Computed values

A Ga atom (bonded to 4 O; 3.24 Å from the defect) at an O vacancy (charge 0; the missing O was bonded to 1 In, 1 Ga and 2 Zn; nearest metals Zn at 1.4 Å, Zn at 1.7 Å, In at 2.3 Å, Ga at 2.7 Å and Ga at 3.1 Å) in InGaZnO4 quenched into the amorphous state at 3 K ps⁻¹ was studied in HSE06 on r2SCAN geometries (remark: such values missed their lab check; a learned potential made the glass; includes a lasting rearrangement of the glass), where its ⁷¹Ga C_Q equals 3.7 MHz.